We ran GGA-PBEsol on In2Ga3AlP6 [Cm] and found that its hole mass (harmonic mean over directions) is 0.268 m_e.
We ran DFT-LDA on a two-dimensional (2D) nanosheet of Hf3Se5Te (uniaxial strain of +0.8% parallel to the shortest primitive vector) and found that its ionization potential is 5.54 eV.
When Al5Co2CuMnPt [Pm] is calculated with GGA-PBEsol, the volume is 12.4 Å³/atom.
When α-Ga2O3 [R-3c] (+2% biaxial strain in the (0001) plane, other dimensions held) is calculated with GGA-PBEsol, the mean distance to the nearest neighbour is 1.961 Å, the shortest distance from O to its first shell of neighbours is 1.961 Å and the longest distance from O to its first shell of neighbours is 2.108 Å.
We ran WC on the titanium molybdenum nitride TiMoN2 [P3m1] (under biaxial strain of -3% in the (10-10) plane) and found that its density of states within about 0.4 eV of the Fermi level is 0.407 states/eV per atom.
We ran GGA-PBE on the gold copper bromide AuCuBr2 [P3m1] and found that its lowest optical phonon at the zone centre (negative if imaginary) is -30.21 cm⁻¹.
We ran GLLB-SC on ordered Ge0.25Si0.75O2 [P2/m] (under biaxial strain of +3% in the (001) plane) and found that its calculated smallest direct gap is 5.774 eV.
When the hafnium zirconium vanadium nitride Hf2ZrVN4 [Cmmm] is calculated with GGA-PBEsol, the magnetic moment is 0.12 μB/atom.
We ran GGA-PBEsol on Zn3O4 [Fd-3m] and found that its volume is 10.6 Å³/atom.
We ran GGA-PBEsol on the tungsten carbide WC [Cmcm] (-2.4% uniaxial strain parallel to [100]) and found that its lattice constant a is 2.951 Å, its lattice constant b is 9.877 Å, its lattice constant c is 2.998 Å, its density is 14.89 g/cm³, its mean distance to the nearest neighbour is 2.112 Å and its shortest distance from C to its first shell of neighbours is 2.112 Å. When unstrained WC (hexagonal, P-6m2) is measured, the density is 15.8 g/cm³ (X-ray density).
We ran HSE on PbHfN2 [P3m1] (on the lattice of PbTiN2) and found that its calculated smallest direct gap is 1.382 eV.
When ferroelectric orthorhombic O2Zr (+1.5% uniaxial strain parallel to [001]) is calculated with GGA-PBE, the calculated band gap is 3.81 eV. Experiment gives O2Zr (phase not stated) a band gap of 5.8 eV (gate oxide).
When Cu2PdSn [P21/m] is calculated with GGA-PBEsol, the calculated band gap is 0.00 eV.
When CCrN2Ti2 [P3m1] is calculated with MACE-MPA-0 (machine-learned potential), the bulk modulus is 259 GPa.
We ran r²SCANh on the gallium lutetium oxide GaLuO3 [R32] and found that its calculated band gap is 4.33 eV.
When ordered CrW0.5Mo0.5N2 [Cm] (under biaxial strain of -2.4% in the (100) plane) is calculated with PET-OMat-S (machine-learned potential), the energy relative to the unstrained cell is 18.15 meV/atom and the mean in-plane stress, positive in tension is -14.35 GPa.